Within PBEsol on HSE06 geometries, a pair made of a substitutional carbon impurity at the oxygen site and a substitutional tantalum impurity at the hafnium site in ferroelectric orthorhombic HfO2 (charge 0, spin 1/2, on the O site with 3 Hf at a mean 2.10 Å, about C1 symmetry, nucleus: Ta with 1 C at 1.96 Å and 6 O at 2.04 to 2.25 Å, part of the defect, 1.96 Å from the atom with the most spin) (remark: transition-metal guests' couplings missed their lab check; this charge is never the stable one; the electron may be partly the host's own; the orbital term is left out, and may be large; the isotropic part lacks core polarization) is found to have an axial ¹⁸¹Ta hyperfine coupling b (A∥ = a + 2b) of -13.6 MHz.